Computed values

DFT-r2SCAN run on tetragonal HfNb7Si8O32 (No. 121) finished: formation energy = -2.89 eV/atom
r²SCAN+rVV10 run on orthorhombic MnNi4 (No. 65) finished: formation energy = -0.16 eV/atom
DFT-r2SCAN run on orthorhombic BaGaH5 (No. 31) finished: formation energy = -0.34 eV/atom
DFT-r2SCAN run on tetragonal Pb16PdTi15O48 (No. 107) finished: formation energy = -2.42 eV/atom
DFT-r2SCAN run on tetragonal BaSr3Bi2O (No. 107) finished: formation energy = -1.74 eV/atom
HSE06+D3 run on tetragonal ZnIn2GeN4 (No. 121) finished: formation energy = -0.13 eV/atom
r²SCAN+U run on monoclinic La4MgMo2O12 (No. 12) finished: formation energy = -3.06 eV/atom
DFT-r2SCAN run on AgCuHgGeTe4 (I-4) finished: formation energy = -0.14 eV/atom
DFT-r2SCAN run on trigonal CaMg2Bi2 (No. 164) finished: formation energy = -0.71 eV/atom
r²SCAN+rVV10 run on tetragonal Hf3Si (No. 86) finished: formation energy = -0.56 eV/atom
DFT-r2SCAN run on Ga2SnTe (I-42d) finished: formation energy = -0.19 eV/atom
DFT-r2SCAN run on 4H-barium rhodate (No. 194) finished: formation energy = -1.85 eV/atom
r²SCAN+rVV10 run on BiIn3Te3 (Cm) finished: formation energy = -0.29 eV/atom
DFT-PBEsol run on cubic Ca3Ir4Ge4 (No. 217) finished: formation energy = -0.67 eV/atom
DFT-r2SCAN run on LaPtTlH2 (P63/mmc) finished: formation energy = -0.66 eV/atom
r²SCAN+U run on triclinic Mg14FeSnSi8O32 (No. 2) finished: formation energy = -3.00 eV/atom